Computed values

Calculations on Cs2SnHg2Te4 (space group C2/m) with hybrid DFT (HSE06) yield a volume of 39 Å³ per atom.